First-principles data

WC predicts that intermetallic LaAu9Zn3 [P-1, #2] has a DOS near E_F (about ±0.4 eV) of 0.343 states/eV per atom.
LDA predicts that intermetallic Mg2Zr2Ti [I4/mmm, #139] has a DOS near E_F (about ±0.4 eV) of 0.790 states/eV per atom.
HSE06 predicts that the point defect Mg_{Ag} in intermetallic AgCu4Bi [F-43m, #216] (1 in 4) (remark: doubtful) has a DOS near E_F (about ±0.4 eV) of 0.215 states/eV per atom.
PBEsol predicts that Hg substituting for Cd in K2NaCdF6 [I4/m] (1 in 4) has a DOS near E_F (about ±0.4 eV) of 0.545 states/eV per atom.
PBEsol gives a neutral Mo vacancy (site 1 of 5) in WMo11 [Immm] (24-atom cell) a DOS near E_F (about ±0.4 eV) of 0.688 states/eV per atom.
r2SCAN gives the point defect Co_{Ni} in intermetallic Ni2Cu4Al9 [P-3m1, #164] (1 in 6) a DOS near E_F (about ±0.4 eV) of 0.206 states/eV per atom.
PBEsol gives intermetallic Sr2Ag [Pnma, #62] a DOS near E_F (about ±0.4 eV) of 0.787 states/eV per atom, a VRH shear modulus G of 9.49 GPa, an aggregate Young's modulus Y (VRH) of 24.77 GPa, a Poisson's ratio from the Hill-averaged bulk and shear moduli of 0.304, a polycrystalline longitudinal elastic wave velocity v_l of 2.793 km/s and a shear sound speed (polycrystalline) of 1.482 km/s.
BLYP predicts that intermetallic Pt2CuZn [P4/mmm, #123] has a DOS near E_F (about ±0.4 eV) of 0.517 states/eV per atom.
PBEsol predicts that BaPt4In6 [P-6m2] has a DOS near E_F (about ±0.4 eV) of 0.359 states/eV per atom.
r2SCAN gives HfPo [P63/mmc, #194] a DOS near E_F (about ±0.4 eV) of 0.386 states/eV per atom.
HSE06 gives the barium strontium aluminum oxide BaSr2AlO [P4/mmm, #123] a DOS near E_F (about ±0.4 eV) of 0.591 states/eV per atom and a frequency of the highest optical mode at Γ in the computed cell of 213.6 1/cm.
HSE12 gives the point defect Zr_{U} in uranium tungsten boride UWB4 [Cmmm, #65] (1 in 4) a DOS near E_F (about ±0.4 eV) of 0.226 states/eV per atom, a spin polarization near the Fermi level of -6.32 % and a largest single-site spin moment (m_max) of 1.633 Bohr magnetons.
HSE06 predicts that TiRuRhZn [P4mm] has a DOS near E_F (about ±0.4 eV) of 0.353 states/eV per atom.
WC predicts that the strontium titanium aluminum oxide Sr3Ti2AlO9 [P-3m1, #164] has a DOS near E_F (about ±0.4 eV) of 0.367 states/eV per atom.
rMS-RPBEl predicts that As substituting for Se in Nb3WSeTe7 [Cm] (1 in 4) (remark: doubtful: the cells may differ in a second way, such as a distortion that only some of them made, so their differences needn't come from the stated change) has a DOS near E_F (about ±0.4 eV) of 0.655 states/eV per atom.
r2SCAN gives the point defect Vac_{Cu}⁰ in intermetallic Pd4CuSn [C2/m, #12] (36-atom cell) a DOS near E_F (about ±0.4 eV) of 0.436 states/eV per atom.
HSE06 gives the point defect Zn_{Ru} in ruthenium (1 in 36) a DOS near E_F (about ±0.4 eV) of 0.627 states/eV per atom.
PBEsol predicts that the point defect Co_{Ni} in intermetallic Ni4AgIn [F-43m, #216] (1 in 16) has a DOS near E_F (about ±0.4 eV) of 1.049 states/eV per atom, a spin polarization near the Fermi level of -9.00 %, a total spin magnetic moment of the cell of 2.223 Bohr magnetons and a largest single-site spin moment (m_max) of 1.333 Bohr magnetons.
MN15-L gives tungsten a DOS near E_F (about ±0.4 eV) of 0.441 states/eV per atom.
vdW-DF3-opt2 predicts that the point defect He_{i}⁰ in tantalum bismuth oxide TaBi6O12 [R-3, #148] (38-atom cell) (remark: doubtful: the cells may differ in a second way, such as a distortion that only some of them made, so their differences needn't come from the stated change) has a DOS near E_F (about ±0.4 eV) of 0.062 states/eV per atom.
OFR2 gives a neutral Sc vacancy in MgSc3O [Pm-3m] (40-atom cell) a DOS near E_F (about ±0.4 eV) of 0.712 states/eV per atom.
HSE06 predicts that the point defect Fe_{Co} in intermetallic Sc2Ru3Co [R-3m, #166] (1 in 4) has a DOS near E_F (about ±0.4 eV) of 0.479 states/eV per atom, a spin polarization near the Fermi level of -19.90 %, a total spin magnetic moment of the cell of 3.617 Bohr magnetons and a largest single-site spin moment (m_max) of 3.240 Bohr magnetons.
PBEsol gives a neutral Bi interstitial in ZnBi2O6 [P-31m] (27-atom cell) (remark: doubtful: the cells may differ in a second way, such as a distortion that only some of them made, so their differences needn't come from the stated change) a DOS near E_F (about ±0.4 eV) of 0.189 states/eV per atom.
r2SCAN+D3(BJ)+SOC gives the strontium gold zinc germanide Sr2AuZn4Ge3 [C222, #21] a DOS near E_F (about ±0.4 eV) of 0.285 states/eV per atom.
HSE06 predicts that the point defect Sn_{Ga} in intermetallic BaGa [I4/mmm, #139] (25% Sn) (remark: doubtful: the cells may differ in a second way, such as a distortion that only some of them made, so their differences needn't come from the stated change) has a DOS near E_F (about ±0.4 eV) of 0.502 states/eV per atom.
PBEsol gives the point defect Se_{P} (site 1 of 5) in Al3B5P5As3 [P3m1, #156] (1 in 15) a DOS near E_F (about ±0.4 eV) of 0.120 states/eV per atom.
HSE06 gives the tungsten molybdenum vanadium selenide WMo2VSe8 [P3m1, #156] a DOS near E_F (about ±0.4 eV) of 0.042 states/eV per atom, a spin polarization near the Fermi level of 24.19 % and a largest single-site spin moment (m_max) of 1.247 Bohr magnetons.
HSE12 gives intermetallic Ba8Rh3Ag [R-3m, #166] a DOS near E_F (about ±0.4 eV) of 0.509 states/eV per atom.
r2SCAN predicts that the point defect Sn_{Sb} in Pd2SbTe3 [P-3, #147] (1 in 6) has a DOS near E_F (about ±0.4 eV) of 0.445 states/eV per atom.
TM gives intermetallic La14InSn [P4/mmm, #123] a DOS near E_F (about ±0.4 eV) of 1.368 states/eV per atom.
r2SCAN predicts that a two-dimensional (2D) nanosheet of HfPbS2Te2 has a DOS near E_F (about ±0.4 eV) of 0.450 states/eV per atom.
HISS gives the point defect Vac_{Mg}⁰ in magnesium rhodium germanide Mg3Rh3Ge [R-3m, #166] (28-atom cell) a DOS near E_F (about ±0.4 eV) of 0.206 states/eV per atom.